{"formula": "Hf6AlN", "sg": "R-3", "xc": "r²SCAN", "density of states at the Fermi level with spin-orbit coupling [per eV per atom]": 0.78, "cohesive energy with SOC [eV per atom]": 6.13}
{"formula": "ZrTiTe", "sg": "Pnma", "xc": "r²SCAN", "density of states at the Fermi level with spin-orbit coupling [per eV per atom]": 0.42}
{"formula": "F6Hg2Pa", "sg": "P-31m, No. 162", "xc": "r²SCAN", "density of states at the Fermi level with spin-orbit coupling [per eV per atom]": 0.07}
{"formula": "Mg4Sn5", "sg": "I4/mmm, No. 139", "xc": "r²SCAN", "density of states at the Fermi level with spin-orbit coupling [per eV per atom]": 0.45}
{"formula": "BiIrO8Zn2", "sg": "Cmmm, No. 65", "xc": "r²SCAN", "density of states at the Fermi level with spin-orbit coupling [per eV per atom]": 0.12}
{"formula": "TaZr2", "sg": "Cm, No. 8", "xc": "r²SCAN", "density of states at the Fermi level with spin-orbit coupling [per eV per atom]": 1.27, "cohesive energy with SOC [eV per atom]": 6.10}
{"formula": "Pt9Rh2Ru", "sg": "P4/mmm, No. 123", "xc": "r²SCAN", "density of states at the Fermi level with spin-orbit coupling [per eV per atom]": 1.47, "cohesive energy with SOC [eV per atom]": 5.25}
{"formula": "MnSc3Te2Zr3", "sg": "P-62m, No. 189", "xc": "r²SCAN", "density of states at the Fermi level with spin-orbit coupling [per eV per atom]": 0.63}